## FePtPdNi in R3m, (11-20) surface, 8.0 Å film
EAM (force field) results
surface energy γ: 2.23 J/m2

## BaSrSi in Pnma, (100) surface, 8.4 Å film
HSE06 results
ionisation energy: 2.06 eV

## Mo$_{3}$Rh$_{5}$ in Amm2, No. 38, tungsten on the molybdenum site (site 3 of 3), 1 in 12
PET-OMat-S (machine-learned potential) results
substitution energy: 0.02 eV

## Mg$_{2}$LaSi$_{2}$ in P4/mmm, No. 123, lead on the silicon site, 1 in 16
r2SCAN results
substitution energy: 0.77 eV

## RuRhAl2 in Fm-3m, neutral Ru vacancy, 32-atom cell
PBEsol results
remark: doubtful
density of electronic states g(E) within roughly 0.4 eV on either side of the Fermi level: 0.389 states/eV per atom

## AgAlTe2 in I-42d, Ge substituting for Te, 1 in 16
r2SCAN results
cell length c: 12.02 Å
mean distance between the dopant and its 4 nearest neighbours: 2.506 Å
relative change in volume per atom: -1.860 %

## Cd3SnPb2As3Sb3 in Cm
rev-vdW-DF2 results
remark: doubtful: it includes the strain energy of another functional's geometry
mixing enthalpy with respect to R3m CdSnAsSb and R3m CdPbAsSb: -0.784 meV per atom

## KTlCl$_{2}$ in Fm-3m, No. 225
LDA results
remark: doubtful: it includes the strain energy of another functional's geometry
enthalpy of formation: -1.52 eV/atom

## Pt$_{5}$InGe in P4/mmm, No. 123, iridium on the platinum site (12-fold site), 1 in 20
MACE-MPA-0 (machine-learned potential) results
substitution energy: 1.02 eV

## SiN$_{2}$ in Pa-3, No. 205, molybdenum on the silicon site, 1 in 16
HSE06 results
substitution energy: 5.16 eV

## Zr$_{6}$B$_{2}$CS$_{3}$ in P-1, No. 2, neutral sulfur vacancy (site 1 of 2), 36-atom cell, from the pure elements
SevenNet-l3i5 (machine-learned potential) results
defect formation energy: 3.39 eV

## CaMg$_{8}$Al$_{4}$ in C2/m, No. 12, neutral oxygen at an interstitial site, 26-atom cell, from the pure elements
r2SCAN results
defect formation energy: -5.08 eV

## A15 V$_{3}$Pt in Pm-3n, No. 223, copper on the platinum site, 1 in 8
WC results
density of electronic states g(E) within roughly 0.4 eV on either side of the Fermi level: 1.242 states/eV per atom

## Sn2Ge2S3Se5 in P3m1, In substituting for Sn (next to 6 Se), 1 in 6
rVV10 results
remark: doubtful: it relaxed to a cell whose proportions differ from the given one's by over 8%
substitution energy: 0.27 eV

## VO in P4/nmm
PBEsol results
cell length a: 2.790 Å
cell length c: 4.470 Å
ρ$_{calc}$: 6.390 g/cm³
mean NN distance: 2.035 Å
shortest interatomic distance: 2.035 Å
experiment: VO (rock-salt, Fm-3m): density 5.758 g/cm³ (287 K)

## Mg2Pd4In3 in P-3m1, (11-20) surface, 9.1 Å film
PBEsol results
surface energy γ: 0.99 J/m2

## RbHg$_{2}$InTe$_{4}$ in I222, No. 23, neutral rubidium vacancy, 32-atom cell
HSE06 results
remark: doubtful
net magnetic moment of the simulation cell (spin only): 1 μB

## MgPdGa in P-62m, No. 189
r2SCAN results
enthalpy of formation: -0.57 eV/atom

## Fe$_{6}$Co in R-3m, No. 166, neutral iron vacancy (next to 8 Fe), 28-atom cell
HSE06 results
density of electronic states g(E) within roughly 0.4 eV on either side of the Fermi level: 0.351 states/eV per atom
spin polarization ratio near the Fermi energy: -40.57 %
net magnetic moment of the simulation cell (spin only): 71.56 μB
maximum atom-resolved spin moment: 3.112 μB

## LiNi$_{2}$P$_{2}$ in I4/mmm, No. 139
r2SCAN+SOC results
density of electronic states g(E) within roughly 0.4 eV on either side of the Fermi level: 0.491 states/eV per atom

## Fe$_{12}$Pd$_{3}$Pt in Im-3m, No. 229
MACE-MPA-0 (machine-learned potential) results
compression modulus: 146 GPa

## ordered FrBr$_{0.8}$I$_{0.2}$ in Immm, No. 71
PBEsol results
average volume per atom: 51.3 Å^3/atom

## Zr$_{2}$S$_{3}$ in C2/m, No. 12
PBEsol results
average volume per atom: 19.6 Å^3/atom

## Pd$_{2}$Au$_{6}$Al, slab model of the (100) surface, about 14 Å thick (on the ordered crystal's own axes)
AM05 results
theoretical energy gap: 0.00 eV